r²SCAN predicts that the Σ3 (55-1)/(117)[1-10] asymmetric tilt grain boundary in fcc Cu (pulled along its normal at 0 K with the lateral lattice held, 53-site bicrystal 2.5 Å across at its narrowest with boundaries 13 Å apart) (remark: not checked against measurements; the boundary rearranged before its highest stress) has a change in the ideal tensile strength from the weaker perfect grain's (that being pulled the same way in its smallest cell) of -32.5 %.